Calculated properties

Formula, Case, Functional, Remark, Result
"hydroxylated monoclinic ZrO2(-111), with 4.5 bridging OH per nm²", "reaction O-Zr(NEt2)3* + H2O → O-Zr(NEt2)2(OH)* + HNEt2 (co-reactant's ligand exchange; following O-H* + Zr(NEt2)4 → O-Zr(NEt2)3* + HNEt2; the grafted Zr is bonded to two O of the surface), 1.33 nm² cell", r2SCAN+rVV10, -, position of the slab's highest filled level on the vacuum scale prior to the reaction step -4.70 eV; vacuum-aligned lowest empty level of the slab before the surface reaction -1.72 eV; change in the slab's outward dipole per supercell on going from the initial surface to the saddle point -0.07 e Å
H/Ge(111) at a coverage of one H on every top-layer Ge atom, "etch step Br2(g) → Br (on a further Ge) + Br (on the site's own Ge), with the surface's Ge-Ge and Ge-Ge (the named bond) parted, and Ge-H formed (the first reaction of Br2 near the Ge-Ge back bond of (*Ge)3GeH), 1.25 nm² surface cell", r2SCAN+rVV10, "its k-points omit Γ, so the gap may be too wide", vacuum-referenced highest occupied eigenvalue of the slab prior to the step -4.69 eV; LUMO level of the slab before the etch step (E_vac = 0) -3.21 eV
4H-SiC(0001) with a monolayer of H (one on each outermost Si atom), "etch step (*C)3Si• + NF3(g) → (*C)3SiF + NF2(g) (the dangling bond taking F from NF3), 0.98 nm² surface cell", r2SCAN+rVV10, on the hexagonally stacked one of this polytype's two terraces, "E_HOMO of the reacted slab (E_vac = 0, any gas product removed) -6.31 eV; position of the slab's lowest empty electronic level after the step and loss of any gaseous product (vacuum level set to zero) -3.49 eV; change in outward dipole moment per cell after the reaction step and removal of any gaseous product, relative to the surface before the step -0.10 e Å"
"chlorinated α-Al2O3(0001), with 5.1 terminal Cl and 5.1 bridging OH per nm²", "reaction O-H* + TiCl4 → O-TiCl3* + HCl (first ligand exchange), 1.37 nm² cell", r2SCAN+rVV10, -, "position of the slab's highest filled level on the vacuum scale prior to the reaction step -8.76 eV; vacuum-aligned lowest empty level of the slab before the surface reaction -2.81 eV; post-reaction HOMO level of the slab relative to E_vac (any gaseous by-product removed) -8.07 eV; slab ε_LUMO referenced to the vacuum level (after the step, any evolved gas removed) -5.77 eV"
(10-10)-oriented GaN with one Ga–OH bond per surface Ga and one N–H bond per surface N, "etch step *Ga + *NH + HF(g) + HF(g) → *Ga-F + *NH-H + HF(g) (HF splitting its H-F bond over Ga and NH, with a second HF as the proton's relay), 0.99 nm² surface cell", r2SCAN+rVV10, -, "vacuum-referenced highest occupied eigenvalue of the slab prior to the step -6.52 eV; LUMO level of the slab before the etch step (E_vac = 0) -3.64 eV; E_HOMO of the reacted slab (E_vac = 0, any gas product removed) -6.77 eV; position of the slab's lowest empty electronic level after the step and loss of any gaseous product (vacuum level set to zero) -3.88 eV"
α-cristobalite SiO2(101) with a single-silanol surface concentration of 4.9 × 10¹⁴ cm⁻², "reaction O-Si(OEt)3* + N2H4 → O-Si(OEt)2(NHNH2)* + EtOH (co-reactant's ligand exchange; following O-H* + Si(OEt)4 → O-Si(OEt)3* + EtOH; the grafted Si is bonded to one O of the surface), 1.63 nm² supercell", r2SCAN+rVV10, -, position of the slab's highest filled level on the vacuum scale prior to the reaction step -7.14 eV; vacuum-aligned lowest empty level of the slab before the surface reaction -1.09 eV; change in the slab's outward dipole per supercell on going from the initial surface to the saddle point 0.71 e Å
"fluorinated bixbyite In2O3(111), with 10.1 F per nm²", "etch step *InF3 + *O + HF(g) + H2O(g) → *InF3-F + *O-H + H2O(g) (HF splitting its H-F bond over InF3 and O, with H2O as the proton's relay), at a site with one In that starts bonded to O at 2.09, O at 2.17, O at 2.29, F at 2.11, F at 2.16 and F at 2.24 Å, 1.78 nm² cell", r2SCAN+rVV10, "one edge is a state of the slab's back; the surface has many forms, and lower ones may exist", vacuum-referenced highest occupied eigenvalue of the slab prior to the step -7.67 eV; LUMO level of the slab before the etch step (E_vac = 0) -6.16 eV
"Si(110), with one H on each top Si atom", "etch step (*Si)(*SiH)2Si(OCH3) + H2O(g) → (*Si)(*SiH)Si(OCH3)(OH) + *SiH2 (H2O breaking the Si-Si chain bond), 1.25 nm² cell", r2SCAN+rVV10, "its k-points omit Γ, so the gap may be too wide", vacuum-referenced highest occupied eigenvalue of the slab prior to the step -5.06 eV; LUMO level of the slab before the etch step (E_vac = 0) -2.97 eV
"hydroxylated wurtzite ZnO(10-10), with 3.0 terminal OH, 3.0 bridging OH and 3.0 H2O per nm²", "etch step *Zn + *OH + HI(g) → *Zn-I + H2O(g) (HI turning OH into H2O), 1.34 nm² cell", r2SCAN+rVV10, -, "vacuum-referenced highest occupied eigenvalue of the slab prior to the step -5.85 eV; LUMO level of the slab before the etch step (E_vac = 0) -4.08 eV; E_HOMO of the reacted slab (E_vac = 0, any gas product removed) -6.21 eV; position of the slab's lowest empty electronic level after the step and loss of any gaseous product (vacuum level set to zero) -4.42 eV"
"amorphous Si2N2O with 1.7 NH2, 3.4 OH and 3.4 NH per nm²", "etch step (*N)(*O)2Si(OH) + H2O(g) → (*O)2Si(OH)2 + *NH (H2O breaking the Si-N back bond, with a neighbouring group of the surface as the proton's relay), at the Si that starts bonded to O at 1.62, O at 1.63, O at 1.63 and N at 1.71 Å, whose 1.71 Å bond breaks, 1.18 nm² cell", r2SCAN+rVV10, "one patch of a glass that a learned potential made; one site of one small amorphous model; the surface is metastable, as it has a lower form", vacuum-referenced highest occupied eigenvalue of the slab prior to the step -5.75 eV; LUMO level of the slab before the etch step (E_vac = 0) -1.30 eV
(0001) face of β-Si3N4 bearing 6.0 NH2 and 6.0 NH per 100 Å², "reaction N-Ti(NH2)2(NMe2)* + NH3 → N-Ti(NH2)3* + HNMe2 (co-reactant's ligand exchange; following N-H* + Ti(NMe2)4 → N-Ti(NMe2)3* + HNMe2 and then N-Ti(NMe2)3* + NH3 → N-Ti(NH2)(NMe2)2* + HNMe2 and then N-Ti(NH2)(NMe2)2* + NH3 → N-Ti(NH2)2(NMe2)* + HNMe2; the grafted Ti is bonded to one NH of the surface), 1.50 nm² supercell", r2SCAN+rVV10, -, position of the slab's highest filled level on the vacuum scale prior to the reaction step -4.43 eV; vacuum-aligned lowest empty level of the slab before the surface reaction -1.28 eV; change in the slab's outward dipole per supercell on going from the initial surface to the saddle point -0.06 e Å
hydroxylated m-HfO2(-111) surface with 2.3 nm⁻² terminal and 2.3 nm⁻² bridging OH, "reaction O-H* + ZnCl2 → O-ZnCl* + HCl (first ligand exchange), 1.31 nm² supercell", r2SCAN+rVV10, -, "post-reaction HOMO level of the slab relative to E_vac (any gaseous by-product removed) -6.56 eV; slab ε_LUMO referenced to the vacuum level (after the step, any evolved gas removed) -2.30 eV; change in outward dipole moment per cell from the pre-reaction to the post-reaction surface (any gaseous product removed) -0.09 e Å"
clean (0001) face of AlN in the (2×2) aluminum-adatom phase, "neutral Y atom on Al's site, 1.00 nm² supercell", r2SCAN+rVV10, "includes a rearrangement of the surface; its k-points omit Γ, so the gap may be too wide", "highest occupied level of the slab (with Y in the top atomic layer (a threefold site), relative to vacuum) -4.40 eV; lowest unoccupied level of the slab (with Y in the top atomic layer (a threefold site), relative to vacuum) -2.84 eV; highest occupied level of the slab (with Y in the third atomic layer, relative to vacuum) -4.37 eV; lowest unoccupied level of the slab (with Y in the third atomic layer, relative to vacuum) -3.03 eV"
"Si0.5Ge0.5(100) with each Si–Ge dimer capped by OH at Si and H at Ge, alternating sides along the row", "etch step (*Ge)2(*GeH)Si(OH) + H2O(g) + H2O(g) → (*Ge)(*GeH)Si(OH)2 + *GeH + H2O(g) (H2O breaking the Si-Ge back bond, with a second H2O as the proton's relay), at the Si atom initially bonded to one O (1.66 Å) and three Ge (2.39, 2.39, 2.46 Å), 2.39 Å bond cleaved, 1.22 nm² surface cell", r2SCAN+rVV10, "its k-points omit Γ, so the gap may be too wide; one random arrangement of the alloy", "vacuum-referenced highest occupied eigenvalue of the slab prior to the step -4.73 eV; LUMO level of the slab before the etch step (E_vac = 0) -3.24 eV; E_HOMO of the reacted slab (E_vac = 0, any gas product removed) -4.64 eV"
bare AlAs(001)-c(4×4)β, "reaction InCl(g) → InCl* (adsorption of a growth species), 1.28 nm² supercell", r2SCAN+rVV10, "a bond of the slab itself opens; its k-points omit Γ, so the gap may be too wide", "pre-adsorption slab HOMO vs. E_vac -5.33 eV; lowest unoccupied orbital energy of the substrate slab before adsorption, relative to vacuum -4.16 eV; vacuum-aligned HOMO energy of the slab with the molecule adsorbed -5.23 eV; LUS of the slab with the adsorbed molecule vs. E_vac -4.66 eV"
unpassivated Cu2O(111) surface, "etch step Cl2(g) → 2 Cl (each on 1 Cu), with the surface's Cu-Cu formed, and Cu-Cu and Cu-Cu parted (Cl2 breaking its Cl-Cl bond), 1.24 nm² surface cell", r2SCAN+rVV10, "the surface is metastable, as it has a lower form", "vacuum-referenced highest occupied eigenvalue of the slab prior to the step -5.20 eV; LUMO level of the slab before the etch step (E_vac = 0) -4.31 eV; μ_⊥(products adsorbed) − μ_⊥(initial surface) per cell, positive toward the vacuum -0.64 e Å"
clean (10-10)-oriented AlN surface, "reaction N2H4(g) → NH2* + NH2* (dissociative adsorption; NH2 goes to the Al atom and NH2 to the N atom) at two top atoms that face each other across a trough (bare Al and bare N), 1.23 nm² supercell", r2SCAN+rVV10, "its k-points omit Γ, so the gap may be too wide", position of the slab's highest filled level on the vacuum scale prior to the reaction step -5.83 eV; vacuum-aligned lowest empty level of the slab before the surface reaction -2.42 eV
amorphous Ta2O5 with a surface OH density of 4.7 nm⁻², "reaction O-TiCl3* + H2O → O-TiCl2(OH)* + HCl (co-reactant's ligand exchange; following O-H* + TiCl4 → O-TiCl3* + HCl; the grafted Ti is bonded to two O and one OH of the surface), 1.27 nm² supercell", r2SCAN+rVV10, one patch of a glass that a learned potential made, "position of the slab's highest filled level on the vacuum scale prior to the reaction step -7.73 eV; vacuum-aligned lowest empty level of the slab before the surface reaction -4.62 eV; post-reaction HOMO level of the slab relative to E_vac (any gaseous by-product removed) -7.74 eV; slab ε_LUMO referenced to the vacuum level (after the step, any evolved gas removed) -4.46 eV"
otherwise H-covered diamond(111), "reaction BH2* → BH* + H* (decomposition of an adsorbed fragment; the group's H moves to a surface C atom that is two bonds from its site) at two neighbouring top atoms (C-BH2 and bare C), 0.88 nm² cell", r2SCAN+rVV10, "its k-points omit Γ, so the gap may be too wide", position of the slab's highest filled level on the vacuum scale prior to the reaction step -4.19 eV; vacuum-aligned lowest empty level of the slab before the surface reaction -2.24 eV